Simulation summary

Crystal & System & Theory & Remark & Ge 3d5/2 core-level binding energy (CLBE, from the surface's pre-adsorption vacuum level, aligned to one measured peak) [eV] & XPS chemical shift of Ge 3d5/2 from the substrate component [eV] \\
\hline
bare Ge(100), with buckled dimers (p(2×2)) & surface Ge atom (bonded to 3 Ge, and to Cl of the adsorbate; 0.4 Å below the adsorbate-free surface's top heavy atom) beside reacted GeCl4 (split into Cl2Ge (on Ge) and 2 × Cl (on Ge)), coverage 0.78 per nm² & PBEsol ΔSCF on r2SCAN+rVV10 geometries & its lab check passed, but had no case like this; a 3p hole stands in for the 3d one; other products may be lower & 34.03 & 0.21 \\